[harmonic transition-state theory on optB88-vdW//rev-vdW-DF2] the reaction CH2CCO* → CH2C* + CO* on Rh(111) (remark: the same calculation in rev-vdW-DF2 missed its lab check on barriers): 200 °C forward rate constant, log10(k/s⁻¹) = 11.0, 300 °C forward rate constant, log10(k/s⁻¹) = 11.4, 400 °C forward rate constant, log10(k/s⁻¹) = 11.6, 300 °C reverse rate constant per site at unit coverages, log10(k/s⁻¹) = 0.9, base-10 logarithm of the reactive sticking coefficient at 300 °C = 0.0